According to HSE06, Mg4TeSe3 [Pm-3m] (+2% biaxial strain in the (111) plane) has a lattice constant a of 5.651 Å, a density of 4.251 g/cm³, a mean distance to the nearest neighbour of 2.826 Å, a shortest distance from Mg to its first shell of neighbours of 2.826 Å, a longest distance from Mg to its first shell of neighbours of 2.826 Å and a strain normal to the (111) plane of -1.147 %.

According to MACE-MPA-0 (machine-learned potential), Ti₂InC MAX phase (remark: without LO-TO splitting) has a highest zone-center phonon of 521 cm⁻¹.

At the TASK level, chalcopyrite copper aluminum telluride (at p = 1.5 GPa) shows a calculated smallest direct gap of 2.207 eV. Experimentally, CuAlTe2 (I-42d) at ambient pressure has a band gap of 2.06 eV.

At the r2SCAN level, Bi1 I3 Zn3 [Pm] (at the lattice parameters of Zn₃SbI₃) shows a mean distance to the nearest neighbour of 2.648 Å and a mean distance from the Bi site to its 4 nearest neighbours of 2.604 Å.

According to PET-OMat-S (machine-learned potential), H1 S1 Y1 [P6₃/mmc] has a lowest optical phonon at the zone centre (negative if imaginary) of 120.1 cm⁻¹.

According to PBEsol, La2 Ni2 Sn1 [Immm] (at the lattice parameters of La₂Pd₂Sn) has a density of states within about 0.2 eV of the Fermi level of 0.558 states/eV per atom, a Drude plasma energy (mean over directions) of 2.571 eV and a resistivity times mean free path, ρλ (mean over directions) of 29.14 10⁻¹⁶ Ω m².

According to PET-OMAD-S (machine-learned potential), AuRhCu2 [P4/mmm] (remark: doubtful: it relaxed to a cell whose proportions differ from the given one's by over 8%) has a bulk modulus of 181 GPa.

According to SevenNet-l3i5 (machine-learned potential), C4 Hf1 Nb1 Ta2 [P4/mmm] has a formation energy of -0.7 eV per atom.

At the PET-MAD-S 1.6 (machine-learned potential) level, Be2 Hg2 Se3 Te1 [R3m] shows a formation energy of -0.4 eV per atom.

At the v2-sregTM level, Mn1 Ni3 S4 [P4̄3m] (under biaxial strain of -0.75% in the (110) plane) shows a density of states within about 0.2 eV of the Fermi level of 0.543 states/eV per atom.

At the SCAN level, Ba1 Mg1 Sc2 [Fm3̄m] shows a formation energy of 0.4 eV per atom.

At the HSE06+D3(BJ) level, ordered InSe₀.₅S₀.₅ [P2/m] shows a calculated band gap of 1.4 eV.